Computed values

Task: estimate the LDA result for orthorhombic ScRhPdCu (Pmmm, orthorhombic).
Answer: calculated electronic band gap 0.00 eV

Q: What does HSE06 give for Ba2SrGa2 (P-3m1)?
A: The calculated electronic band gap is 0.00 eV.

Task: estimate the HSEsol result for orthorhombic silicon diselenide (C222, orthorhombic).
Answer: calculated electronic band gap 1.59 eV
Measurements on SiSe2 (phase not stated) find a band gap of 2.4 eV.

Q: What does GGA-PBEsol give for NaMnO2 (P2/c)?
A: The calculated electronic band gap is 1.32 eV.

Task: estimate the HSE06 result for rhombohedral PdPtCl₆ (R-3, rhombohedral).
Answer: calculated electronic band gap 0.00 eV

Q: What does HSE06 give for rock-salt InN (Fm-3m) (+6.75% shear strain between [110] and [001])?
A: The calculated electronic band gap is 0.81 eV.
Experimentally, unstrained InN (P63mc) has a band gap of 0.69 eV.

Task: estimate the PBEsol+SOC result for orthorhombic Gd₃C (Immm, orthorhombic).
Answer: calculated electronic band gap 0.00 eV

Q: What does GGA-PBEsol give for RbNaSb2S4 (C2)?
A: The calculated electronic band gap is 1.31 eV.

Task: estimate the HSE06 result for rhombohedral CsK₂Au₃Bi₂ (R-3m, rhombohedral) (keeping the CsRb₂Au₃Bi₂ lattice).
Answer: calculated electronic band gap 1.45 eV

Q: What does r²SCAN give for triclinic CuAuCdGeS₃Te (P1, triclinic) (remark: doubtful: two programs disagree under PBEsol)?
A: The calculated electronic band gap is 0.55 eV.

Task: estimate the GW (G0W0@r²SCAN) result for monoclinic CaMg₂Ga₂N₄ (Cm, monoclinic) (keeping the CaMg₂Al₂N₄ lattice).
Answer: calculated electronic band gap 3.24 eV

Task: estimate the r²SCAN result for trigonal CdZn₂S₂Te (P3m1, trigonal).
Answer: calculated electronic band gap 0.71 eV